First-principles data

Calculations on the Pd-Ag compound Pd4Ag [C2/m] with r²SCAN+rVV10 yield a DOS within ~0.4 eV of E_F of 1.386 states/eV per atom.
With DFT-PBEsol, we obtain for Al5N2P2Sb [Cm] a DOS within ~0.4 eV of E_F of 0.112 states/eV per atom, a frequency of the highest optical mode at Γ in the computed cell of 672.7 cm⁻¹ and a ΔE_mix vs. Imm2 Al5N2P3 and Imm2 Al5N2Sb3 of 6.456 meV/atom.
Calculations on the Sc-Hf-Zr-Ru compound Sc3HfZr2Ru6 [Immm] with vdW-DF2 yield a DOS within ~0.4 eV of E_F of 0.558 states/eV per atom and a ΔE_mix vs. Fm-3m ScZrRu2 and Fm-3m ScHfRu2 of 0.099 meV/atom.
With OFR2, we obtain for the hafnium nitride Hf3N [P6322] a DOS within ~0.4 eV of E_F of 0.496 states/eV per atom.
With DFT (LDA), we obtain for the titanium cobalt nitride Ti2CoN [Cmcm] a DOS within ~0.4 eV of E_F of 0.870 states/eV per atom.
Calculations on the Ti-Hf-Nb-In compound Ti6HfNb2In3 [Cmmm] (-2.4% biaxial strain in the (001) plane) with DFT-HSE06 yield a DOS within ~0.4 eV of E_F of 0.741 states/eV per atom, a ΔE vs. the undeformed cell of 10.97 meV/atom and an average in-plane stress (tensile positive) of -3.825 GPa.
Calculations on the hafnium zirconium carbide HfZr3C4 [Pm-3m] with r²SCAN+rVV10 yield a DOS within ~0.4 eV of E_F of 0.131 states/eV per atom.
With DFT-r2SCAN, we obtain for ZrTa2AlC2 [P63/mmc] a DOS within ~0.4 eV of E_F of 0.261 states/eV per atom.
Calculations on the Cu-Co compound Cu3Co [Pm-3m] with DFT (LDA) yield a DOS within ~0.4 eV of E_F of 1.315 states/eV per atom, a spin polarization near E_F of -66.98 % and a maximum spin magnetic moment on a single atom of 1.228 μB.
With HSE03+SOC, we obtain for the Hf-Zr-Zn-Al compound HfZr2Zn3Al6 [C2/m] a DOS within ~0.4 eV of E_F of 0.235 states/eV per atom and a ΔE_mix vs. P4/mmm HfZnAl2 and P4/mmm ZrZnAl2 of 0.105 meV/atom.
Calculations on SSe3V8 [I4mm] with rVV10 yield a DOS within ~0.4 eV of E_F of 0.826 states/eV per atom, a Voigt–Reuss–Hill shear modulus of 39.38 GPa, an E_Hill of 100.9 GPa, a frequency of the highest optical mode at Γ in the computed cell of 351.6 cm⁻¹, a ΔE_mix vs. P4/nmm V2S and P4/nmm V2Se of -0.636 meV/atom and a Poisson's ratio (Hill) of 0.281.
Calculations on the iron nitride FeN [I4/mmm] with DFT-PBEsol yield a DOS within ~0.4 eV of E_F of 1.145 states/eV per atom, a frequency of the highest optical mode at Γ in the computed cell of 416.3 cm⁻¹ and a maximum spin magnetic moment on a single atom of 1.932 μB.
Calculations on the Ir-Sn-Pb compound Ir3Sn2Pb [R32] with r²SCAN+rVV10 yield a DOS within ~0.4 eV of E_F of 0.424 states/eV per atom.
With DFT-PBEsol, we obtain for the calcium tantalum niobium phosphide Ca4TaNbP6 [C2] a DOS within ~0.4 eV of E_F of 0.180 states/eV per atom.
Calculations on magnetite (Fe3O4) [Fd-3m] with DFT (LDA) yield a DOS within ~0.4 eV of E_F of 1.188 states/eV per atom, a spin polarization near E_F of -65.84 % and a maximum spin magnetic moment on a single atom of 3.175 μB. Measurements on it find an ordered moment of 3.6 μB (single crystal, for Fe, 298 K, B (octahedral) site, possibly 1.2% Ti, room temperature uncertain).
Calculations on the Ti-Ni-Al compound Ti2NiAl9 [P-1] with DFT-PBEsol yield a DOS within ~0.4 eV of E_F of 0.478 states/eV per atom, a Voigt–Reuss–Hill shear modulus of 49.86 GPa, an E_Hill of 128.7 GPa, a frequency of the highest optical mode at Γ in the computed cell of 411.0 cm⁻¹, a Poisson's ratio (Hill) of 0.291 and an aggregate compressional wave velocity V_P of 6.856 km/s.
With TASK, we obtain for the strontium calcium manganese phosphide SrCaMn4P4 [Cmmm] a DOS within ~0.4 eV of E_F of 0.574 states/eV per atom, a spin polarization near E_F of 2.05 % and a maximum spin magnetic moment on a single atom of 3.010 μB.
With DFT-HSE06, we obtain for the Mg-Zn-Zr-Bi compound Mg3ZnZr4Bi4 [I4mm] a DOS within ~0.4 eV of E_F of 0.343 states/eV per atom and a ΔE_mix vs. P4/nmm MgZrBi and P4/nmm ZnZrBi of 6.172 meV/atom.
With DFT-PBEsol, we obtain for the Y-Cu-Pd-In compound Y3Cu2PdIn3 [P-62m] a DOS within ~0.4 eV of E_F of 0.592 states/eV per atom, a Voigt–Reuss–Hill shear modulus of 43.21 GPa, an E_Hill of 111.9 GPa, a C11 of 147.4 GPa, a C12 of 52.48 GPa and a C13 of 77.96 GPa.
Calculations on the Pt-Pd-Ag-Ga compound PtPdAgGa [Cmm2] with DFT-HSE06 yield a DOS within ~0.4 eV of E_F of 0.231 states/eV per atom.
With rVV10, we obtain for SnGe2Sb2Te6 [R3m] (at 2 GPa) a DOS within ~0.4 eV of E_F of 0.267 states/eV per atom.
With DFT (LDA), we obtain for the Fe-Ir-Rh compound FeIrRh3 [Cm] (remark: not the ground state) a DOS within ~0.4 eV of E_F of 1.287 states/eV per atom, a spin polarization near E_F of 2.65 % and a maximum spin magnetic moment on a single atom of 2.481 μB.
With DFT-r2SCAN, we obtain for the Hg-Cu compound HgCu [R-3m] a DOS within ~0.4 eV of E_F of 0.251 states/eV per atom and a frequency of the highest optical mode at Γ in the computed cell of 138.6 cm⁻¹.
With DFT-HSE06, we obtain for AlB2-type B2Sc [P6/mmm] a DOS within ~0.4 eV of E_F of 0.224 states/eV per atom.
Calculations on the Ti-Fe-Zn-Cd compound Ti8Fe2ZnCd [I4/mmm] (-0.75% uniaxial strain along [001]) with DFT-r2SCAN yield a DOS within ~0.4 eV of E_F of 0.703 states/eV per atom, a ΔE vs. the undeformed cell of 0.256 meV/atom and a σ (uniaxial, tension positive) of -0.781 GPa.
Calculations on Ba2AuCuAs2 [Amm2] with rMS-RPBEl yield a DOS within ~0.4 eV of E_F of 0.171 states/eV per atom.
Calculations on Ge5Pt4Si3 [P-43m] with DFT (LDA) yield a DOS within ~0.4 eV of E_F of 0.366 states/eV per atom.
With DFT-PBEsol, we obtain for Sr4NiPtCu2P4 [Imm2] (remark: doubtful) a DOS within ~0.4 eV of E_F of 0.329 states/eV per atom.
With DFT-r2SCAN, we obtain for the rubidium silver magnesium antimonide RbAgMg2Sb2 [P4mm] a DOS within ~0.4 eV of E_F of 0.162 states/eV per atom.
Calculations on In2SiSTe2 [Fmm2] with WC yield a DOS within ~0.4 eV of E_F of 0.433 states/eV per atom.
With DFT-r2SCAN, we obtain for the Hf-Zr-Ti-Sn compound Hf3Zr2TiSn2 [Fmmm] a DOS within ~0.4 eV of E_F of 1.058 states/eV per atom, a frequency of the highest optical mode at Γ in the computed cell of 192.4 cm⁻¹ and a ΔE_mix vs. I4/mmm Zr5TiSn2 and I4/mmm Hf5TiSn2 of 0.840 meV/atom.
With SOGGA11, we obtain for the lutetium hafnium zirconium nitride Lu4HfZrN6 [C2/m] a DOS within ~0.4 eV of E_F of 0.173 states/eV per atom.